W/o-Hf0.5Zr0.5O2/W stack in short circuit ((001)-oriented Pca2_1 film, (110)-oriented metal), 8 cation planes thick, ordered alloy, bcc W strained to fit the film, abrupt single-domain model, polarization counted from cubic fluorite, with 1/2 N added for each outermost cation at its top interface, polarized away from the top interface / HSE06 band edges on the r2SCAN+rVV10 line-up (remark: this method missed its lab check) / electron Schottky barrier height with polarization pointing away from the interface: 2.23 eV / electron barrier Φe at the interface with positive bound polarization charge: 2.34 eV / p-type Schottky barrier with polarisation pointing away from the interface: 3.55 eV / hole Schottky barrier height with polarization pointing toward the interface: 3.44 eV
wurtzite-type Al0.67Sc0.33N(0001) capacitor with V-terminated VN(111) electrodes at zero bias, 8 cation planes thick, ordered alloy with zigzag chains of the rarer cation, rock-salt VN strained to fit the film, abrupt single-domain model / LDA on r2SCAN+rVV10 geometries (remark: the same calculation in HSE06 missed its lab check; an electrode reconstructed) / electron Schottky barrier height with polarization pointing away from the interface: 0.56 eV / electron barrier Φe at the interface with positive bound polarization charge: 1.23 eV / p-type Schottky barrier with polarisation pointing away from the interface: 2.23 eV / hole Schottky barrier height with polarization pointing toward the interface: 1.56 eV
w-Al0.67Sc0.33N(0001) capacitor (Pt(111) electrodes, shorted, V = 0), 8 cation planes thick, ordered alloy with zigzag chains of the rarer cation, fcc Pt strained to fit the film, abrupt single-domain model, with 2/3 N added for each outermost cation at its top interface, polarized away from the top interface / PBEsol with a finer k-mesh on r2SCAN+rVV10 geometries (remark: the same calculation in HSE06 missed its lab check; an electrode reconstructed) / electron Schottky barrier height with polarization pointing away from the interface: 1.97 eV / electron barrier Φe at the interface with positive bound polarization charge: 1.79 eV / p-type Schottky barrier with polarisation pointing away from the interface: 0.81 eV / hole Schottky barrier height with polarization pointing toward the interface: 0.99 eV
Ti/o-Hf0.5Zr0.5O2/Ti stack in short circuit ((111)-oriented Pca2_1 film, (0001)-oriented metal), 6 cation planes thick, ordered alloy, hcp Ti strained to fit the film, abrupt single-domain model, polarization counted from cubic fluorite / spin-polarized r2SCAN+rVV10 on geometries relaxed without spin (remark: the same calculation in HSE06 missed its lab check; the electrode is strained by up to 7.9%; an electrode reconstructed) / electron Schottky barrier height with polarization pointing away from the interface: 0.98 eV / electron barrier Φe at the interface with positive bound polarization charge: 1.13 eV / p-type Schottky barrier with polarisation pointing away from the interface: 3.59 eV / hole Schottky barrier height with polarization pointing toward the interface: 3.44 eV
(001)-oriented ferroelectric PbTiO3 film (P4mm) sandwiched between short-circuited cobalt-terminated CoAl(001) electrodes, 17 cation planes thick, ending in TiO2, CsCl-type CoAl strained to fit the film, abrupt single-domain model / PBEsol with a finer k-mesh on r2SCAN+rVV10 geometries (remark: the same calculation in HSE06 missed its lab check; carriers spilled into the film in r2SCAN+rVV10, so barriers and fields reflect a pinned band edge, not the interface) / electron Schottky barrier height with polarization pointing away from the interface: 0.69 eV / electron barrier Φe at the interface with positive bound polarization charge: -0.21 eV / p-type Schottky barrier with polarisation pointing away from the interface: 0.96 eV / hole Schottky barrier height with polarization pointing toward the interface: 1.86 eV
Al/o-Hf0.5Zr0.5O2/Al stack in short circuit ((001)-oriented Pca2_1 film, (111)-oriented metal), 8 cation planes thick, ordered alloy, fcc Al strained to fit the film, abrupt single-domain model, polarization counted from cubic fluorite / LDA on r2SCAN+rVV10 geometries (remark: the same calculation in HSE06 missed its lab check; the electrode is strained by up to 6.9%) / electron Schottky barrier height with polarization pointing away from the interface: 1.17 eV / electron barrier Φe at the interface with positive bound polarization charge: 1.21 eV / p-type Schottky barrier with polarisation pointing away from the interface: 2.80 eV / hole Schottky barrier height with polarization pointing toward the interface: 2.76 eV
a shorted capacitor of tetragonal (P4mm) PbTiO3 (001) between RuO2-ended SrRuO3(001) electrodes, 17 cation planes thick, ending in PbO, cubic perovskite SrRuO3 strained to fit the film, abrupt single-domain model, with Sr in place of all the outermost cations at its top interface, polarized toward the top interface / RPBE on r2SCAN+rVV10 geometries (remark: the same calculation in HSE06 missed its lab check; carriers spilled into the film in r2SCAN+rVV10, so barriers and fields reflect a pinned band edge, not the interface) / electron Schottky barrier height with polarization pointing away from the interface: 0.96 eV / electron barrier Φe at the interface with positive bound polarization charge: -0.31 eV / p-type Schottky barrier with polarisation pointing away from the interface: 0.72 eV / hole Schottky barrier height with polarization pointing toward the interface: 1.99 eV
a shorted capacitor of tetragonal (P4mm) BaTiO3 (001) between Pt(001) electrodes, 17 cation planes thick, ending in TiO2, fcc Pt strained to fit the film, abrupt single-domain model / HSE06 band edges on the r2SCAN+rVV10 line-up (remark: this method missed its lab check; carriers spilled into the film in r2SCAN+rVV10, so barriers and fields reflect a pinned band edge, not the interface) / electron Schottky barrier height with polarization pointing away from the interface: 0.71 eV / electron barrier Φe at the interface with positive bound polarization charge: 0.10 eV / p-type Schottky barrier with polarisation pointing away from the interface: 2.61 eV / hole Schottky barrier height with polarization pointing toward the interface: 3.22 eV
wurtzite-type Al0.75Sc0.25N(0001) capacitor with Si-terminated NiSi2(111) electrodes at zero bias, 8 cation planes thick, ordered alloy with zigzag chains of the rarer cation, fluorite-type NiSi2 strained to fit the film, abrupt single-domain model / RPBE on r2SCAN+rVV10 geometries (remark: the same calculation in HSE06 missed its lab check) / electron Schottky barrier height with polarization pointing away from the interface: 1.95 eV / electron barrier Φe at the interface with positive bound polarization charge: 1.87 eV / p-type Schottky barrier with polarisation pointing away from the interface: 1.71 eV / hole Schottky barrier height with polarization pointing toward the interface: 1.80 eV
shorted KNbO3-based FeCAP (P4mm phase, (001) orientation) with Rh(001) electrodes, 17 cation planes thick, ending in NbO2, fcc Rh strained to fit the film, abrupt single-domain model / PBEsol with a finer k-mesh on r2SCAN+rVV10 geometries (remark: the same calculation in HSE06 missed its lab check; sensitive to the k-mesh; carriers spilled into the film in r2SCAN+rVV10, so barriers and fields reflect a pinned band edge, not the interface) / electron Schottky barrier height with polarization pointing away from the interface: 0.10 eV / electron barrier Φe at the interface with positive bound polarization charge: -0.37 eV / p-type Schottky barrier with polarisation pointing away from the interface: 1.45 eV / hole Schottky barrier height with polarization pointing toward the interface: 1.91 eV
a shorted capacitor of wurtzite GaN (0001) between Pd(111) electrodes, 8 cation planes thick, fcc Pd strained to fit the film, abrupt single-domain model / HSE06 band edges on the r2SCAN+rVV10 line-up (remark: this method missed its lab check; in GaN, electron barriers came out too high and hole barriers too low) / electron Schottky barrier height with polarization pointing away from the interface: 1.89 eV / electron barrier Φe at the interface with positive bound polarization charge: 1.67 eV / p-type Schottky barrier with polarisation pointing away from the interface: 1.37 eV / hole Schottky barrier height with polarization pointing toward the interface: 1.59 eV
tetragonal P4mm BaTiO3(001) slab between two TiN(001) contacts held at the same potential, 17 cation planes thick, ending in TiO2, rock-salt TiN strained to fit the film, abrupt single-domain model / r2SCAN+rVV10 (remark: the same calculation in HSE06 missed its lab check; the electrode is strained by up to 6.1%; carriers spilled into the film in r2SCAN+rVV10, so barriers and fields reflect a pinned band edge, not the interface) / electron Schottky barrier height with polarization pointing away from the interface: -0.07 eV / electron barrier Φe at the interface with positive bound polarization charge: -0.25 eV / p-type Schottky barrier with polarisation pointing away from the interface: 2.28 eV / hole Schottky barrier height with polarization pointing toward the interface: 2.46 eV
a shorted capacitor of tetragonal (P4mm) KNbO3 (001) between Pt(001) electrodes, 17 cation planes thick, ending in NbO2, fcc Pt strained to fit the film, abrupt single-domain model / LDA on r2SCAN+rVV10 geometries (remark: the same calculation in HSE06 missed its lab check; sensitive to the k-mesh; carriers spilled into the film in r2SCAN+rVV10, so barriers and fields reflect a pinned band edge, not the interface) / electron Schottky barrier height with polarization pointing away from the interface: -0.03 eV / electron barrier Φe at the interface with positive bound polarization charge: -0.49 eV / p-type Schottky barrier with polarisation pointing away from the interface: 1.55 eV / hole Schottky barrier height with polarization pointing toward the interface: 2.01 eV
short-circuited MIM structure (insulator: wurtzite AlN(0001), electrodes: NiAl(110)), 8 cation planes thick, CsCl-type NiAl strained to fit the film, abrupt single-domain model / RPBE on r2SCAN+rVV10 geometries (remark: the same calculation in HSE06 missed its lab check; the electrode is strained by up to 6.0%) / electron Schottky barrier height with polarization pointing away from the interface: 1.95 eV / electron barrier Φe at the interface with positive bound polarization charge: 2.39 eV / p-type Schottky barrier with polarisation pointing away from the interface: 2.41 eV / hole Schottky barrier height with polarization pointing toward the interface: 1.96 eV
a shorted capacitor of wurtzite AlN (0001) between Ta-ended TaC(111) electrodes, 8 cation planes thick, rock-salt TaC strained to fit the film, abrupt single-domain model / LDA on r2SCAN+rVV10 geometries (remark: the same calculation in HSE06 missed its lab check) / electron Schottky barrier height with polarization pointing away from the interface: 2.34 eV / electron barrier Φe at the interface with positive bound polarization charge: 1.56 eV / p-type Schottky barrier with polarisation pointing away from the interface: 1.96 eV / hole Schottky barrier height with polarization pointing toward the interface: 2.74 eV
shorted PbTiO3-based FeCAP (P4mm phase, (001) orientation) with V(001) electrodes, 17 cation planes thick, ending in PbO, bcc V strained to fit the film, abrupt single-domain model / HSE06 band edges on the r2SCAN+rVV10 line-up (remark: this method missed its lab check; the electrode is strained by up to 7.9%; carriers spilled into the film in r2SCAN+rVV10, so barriers and fields reflect a pinned band edge, not the interface) / electron Schottky barrier height with polarization pointing away from the interface: 0.46 eV / electron barrier Φe at the interface with positive bound polarization charge: 0.56 eV / p-type Schottky barrier with polarisation pointing away from the interface: 2.50 eV / hole Schottky barrier height with polarization pointing toward the interface: 2.40 eV
short-circuited MoN(0001)/GaN(0001)/MoN(0001) capacitor with a wurtzite film and Mo-terminated electrodes, 8 cation planes thick, NiAs-type MoN strained to fit the film, single domain / PBEsol on r2SCAN+rVV10 geometries (remark: the same calculation in HSE06 missed its lab check; an interface reacted; carriers spilled into the film in r2SCAN+rVV10, so barriers and fields reflect a pinned band edge, not the interface; in GaN, electron barriers came out too high and hole barriers too low) / electron Schottky barrier height with polarization pointing away from the interface: -0.33 eV / electron barrier Φe at the interface with positive bound polarization charge: 0.19 eV / p-type Schottky barrier with polarisation pointing away from the interface: 2.21 eV / hole Schottky barrier height with polarization pointing toward the interface: 1.70 eV
a shorted capacitor of wurtzite AlN (0001) between Ru(0001) electrodes, 6 cation planes thick, hcp Ru strained to fit the film, abrupt single-domain model / HSE06 band edges on the r2SCAN+rVV10 line-up (remark: this method missed its lab check; the film is so thin that its interfaces distort its middle; sensitive to the k-mesh) / electron Schottky barrier height with polarization pointing away from the interface: 3.14 eV / electron barrier Φe at the interface with positive bound polarization charge: 3.29 eV / p-type Schottky barrier with polarisation pointing away from the interface: 2.53 eV / hole Schottky barrier height with polarization pointing toward the interface: 2.38 eV
shorted PbTiO3-based FeCAP (P4mm phase, (001) orientation) with Pd(001) electrodes, 16 cation planes thick, ending in TiO2 below and PbO above, fcc Pd strained to fit the film, abrupt single-domain model, polarized toward the top interface / LDA on r2SCAN+rVV10 geometries (remark: the same calculation in HSE06 missed its lab check) / electron Schottky barrier height with polarization pointing away from the interface: 0.90 eV / electron barrier Φe at the interface with positive bound polarization charge: 0.46 eV / p-type Schottky barrier with polarisation pointing away from the interface: 0.72 eV / hole Schottky barrier height with polarization pointing toward the interface: 1.16 eV
shorted FeCAP made of (001)-oriented Pca21 Hf0.5Zr0.5O2 and (111)-oriented, tantalum-terminated TaC electrodes, 8 cation planes thick, ordered alloy, rock-salt TaC strained to fit the film, abrupt single-domain model, polarization counted from cubic fluorite / spin-polarized r2SCAN+rVV10 on geometries relaxed without spin (remark: the same calculation in HSE06 missed its lab check) / electron Schottky barrier height with polarization pointing away from the interface: 1.07 eV / electron barrier Φe at the interface with positive bound polarization charge: 1.67 eV / p-type Schottky barrier with polarisation pointing away from the interface: 3.56 eV / hole Schottky barrier height with polarization pointing toward the interface: 2.96 eV
shorted MIM structure with NbN(001) plates and a (001)-oriented Pca2_1 Hf0.5Zr0.5O2 insulator, 8 cation planes thick, ordered alloy, rock-salt NbN strained to fit the film, abrupt single-domain model, polarization counted from cubic fluorite / r2SCAN+rVV10 (remark: the same calculation in HSE06 missed its lab check; the electrode is strained by up to 6.6%; the film became distorted at an interface) / electron Schottky barrier height with polarization pointing away from the interface: 2.13 eV / electron barrier Φe at the interface with positive bound polarization charge: 1.31 eV / p-type Schottky barrier with polarisation pointing away from the interface: 2.48 eV / hole Schottky barrier height with polarization pointing toward the interface: 3.29 eV
shorted FeCAP made of (001)-oriented Pca21 HfO2 and (0001)-oriented, boron-terminated ZrB2 electrodes, 8 cation planes thick, AlB2-type ZrB2 strained to fit the film, abrupt single-domain model, polarization counted from cubic fluorite / r2SCAN+rVV10 (remark: the same calculation in HSE06 missed its lab check) / electron Schottky barrier height with polarization pointing away from the interface: 2.44 eV / electron barrier Φe at the interface with positive bound polarization charge: 3.18 eV / p-type Schottky barrier with polarisation pointing away from the interface: 2.64 eV / hole Schottky barrier height with polarization pointing toward the interface: 1.90 eV
(001)-oriented ferroelectric BaTiO3 film (P4mm) sandwiched between short-circuited nickel-terminated NiAl(001) electrodes, 16 cation planes thick, ending in TiO2 below and BaO above, CsCl-type NiAl strained to fit the film, abrupt single-domain model, polarized toward the top interface, reached by spontaneous reversal from the opposite polarity / HSE06 band edges on the r2SCAN+rVV10 line-up (remark: this method missed its lab check; a band edge is near the Fermi level in r2SCAN+rVV10, so carriers may spill into the film) / electron Schottky barrier height with polarization pointing away from the interface: 0.69 eV / electron barrier Φe at the interface with positive bound polarization charge: 0.60 eV / p-type Schottky barrier with polarisation pointing away from the interface: 2.64 eV / hole Schottky barrier height with polarization pointing toward the interface: 2.73 eV
wurtzite-type Al0.67Sc0.33N(0001) capacitor with Al-terminated IrAl(001) electrodes at zero bias, 8 cation planes thick, ordered alloy with zigzag chains of the rarer cation, CsCl-type IrAl strained to fit the film, abrupt single-domain model / PBEsol on r2SCAN+rVV10 geometries (remark: the same calculation in HSE06 missed its lab check; the electrode is strained by up to 5.7%; a band edge may be pinned at the Fermi level) / electron Schottky barrier height with polarization pointing away from the interface: 0.16 eV / electron barrier Φe at the interface with positive bound polarization charge: 1.28 eV / p-type Schottky barrier with polarisation pointing away from the interface: 2.79 eV / hole Schottky barrier height with polarization pointing toward the interface: 1.68 eV
a shorted capacitor of wurtzite Al0.67Sc0.33N (0001) between Rh(110) electrodes, 8 cation planes thick, ordered alloy with zigzag chains of the rarer cation, fcc Rh strained to fit the film, abrupt single-domain model / PBEsol with a finer k-mesh on r2SCAN+rVV10 geometries (remark: the same calculation in HSE06 missed its lab check; the electrode is strained by up to 5.0%) / electron Schottky barrier height with polarization pointing away from the interface: 1.60 eV / electron barrier Φe at the interface with positive bound polarization charge: 0.77 eV / p-type Schottky barrier with polarisation pointing away from the interface: 0.96 eV / hole Schottky barrier height with polarization pointing toward the interface: 1.79 eV
a shorted capacitor of wurtzite Al0.75Sc0.25N (0001) between B-ended TiB2(0001) electrodes, 8 cation planes thick, ordered alloy with zigzag chains of the rarer cation, AlB2-type TiB2 strained to fit the film, abrupt single-domain model / LDA on r2SCAN+rVV10 geometries (remark: the same calculation in HSE06 missed its lab check; the electrode is strained by up to 6.8%) / electron Schottky barrier height with polarization pointing away from the interface: 1.08 eV / electron barrier Φe at the interface with positive bound polarization charge: 2.28 eV / p-type Schottky barrier with polarisation pointing away from the interface: 2.62 eV / hole Schottky barrier height with polarization pointing toward the interface: 1.43 eV
(100)-oriented tetragonal Hf0.5Zr0.5O2 film (P42/nmc) sandwiched between short-circuited titanium-terminated TiN(111) electrodes, 8 cation planes thick, ordered alloy, clamped to the polar phase's lattice, pseudocubic indices, fourfold axis in the plane along the polar phase's long axis, rock-salt TiN strained to fit the film, abrupt single-domain model / PBEsol on r2SCAN+rVV10 geometries (remark: the same calculation in HSE06 missed its lab check) / (φn,top + φn,bottom)/2: 0.47 eV / hole injection barrier averaged over the top and bottom electrodes: 3.79 eV
a shorted capacitor of wurtzite AlN (0001) between Ti(0001) electrodes, 8 cation planes thick, hcp Ti strained to fit the film, single domain / PBEsol with a finer k-mesh on r2SCAN+rVV10 geometries (remark: the same calculation in HSE06 missed its lab check; the electrode is strained by up to 5.9%; an interface reacted) / electron Schottky barrier height with polarization pointing away from the interface: 1.70 eV / electron barrier Φe at the interface with positive bound polarization charge: 2.66 eV / p-type Schottky barrier with polarisation pointing away from the interface: 2.55 eV / hole Schottky barrier height with polarization pointing toward the interface: 1.59 eV
shorted FeCAP made of (001)-oriented Pca21 Hf0.5Zr0.5O2 and (111)-oriented, nitrogen-terminated VN electrodes, 8 cation planes thick, ordered alloy, rock-salt VN strained to fit the film, abrupt single-domain model, polarization counted from cubic fluorite / PBEsol on r2SCAN+rVV10 geometries (remark: the same calculation in HSE06 missed its lab check; an electrode reconstructed; sensitive to spin) / electron Schottky barrier height with polarization pointing away from the interface: 1.68 eV / electron barrier Φe at the interface with positive bound polarization charge: 2.64 eV / p-type Schottky barrier with polarisation pointing away from the interface: 2.42 eV / hole Schottky barrier height with polarization pointing toward the interface: 1.47 eV
a shorted capacitor of tetragonal (P4mm) PbTiO3 (001) between Pt(001) electrodes, 16 cation planes thick, ending in TiO2 below and PbO above, fcc Pt strained to fit the film, abrupt single-domain model, polarized toward the top interface / RPBE on r2SCAN+rVV10 geometries (remark: the same calculation in HSE06 missed its lab check) / electron Schottky barrier height with polarization pointing away from the interface: 0.84 eV / electron barrier Φe at the interface with positive bound polarization charge: 0.78 eV / p-type Schottky barrier with polarisation pointing away from the interface: 0.95 eV / hole Schottky barrier height with polarization pointing toward the interface: 1.01 eV
Ir/o-Hf0.5Zr0.5O2/Ir stack in short circuit ((001)-oriented Pca2_1 film, (110)-oriented metal), 8 cation planes thick, ordered alloy, fcc Ir strained to fit the film, abrupt single-domain model, polarization counted from cubic fluorite / LDA on r2SCAN+rVV10 geometries (remark: the same calculation in HSE06 missed its lab check) / electron Schottky barrier height with polarization pointing away from the interface: 1.91 eV / electron barrier Φe at the interface with positive bound polarization charge: 2.00 eV / p-type Schottky barrier with polarisation pointing away from the interface: 2.08 eV / hole Schottky barrier height with polarization pointing toward the interface: 1.99 eV
a shorted capacitor of polar (Pca21) Hf0.5Zr0.5O2 (111) between Ru(0001) electrodes, 6 cation planes thick, ordered alloy, hcp Ru strained to fit the film, abrupt single-domain model, polarization counted from cubic fluorite, with 1/2 O added for each outermost cation at its top interface, polarized toward the top interface / PBEsol with a finer k-mesh on r2SCAN+rVV10 geometries (remark: the same calculation in HSE06 missed its lab check) / electron Schottky barrier height with polarization pointing away from the interface: 1.63 eV / electron barrier Φe at the interface with positive bound polarization charge: 2.10 eV / p-type Schottky barrier with polarisation pointing away from the interface: 2.41 eV / hole Schottky barrier height with polarization pointing toward the interface: 1.93 eV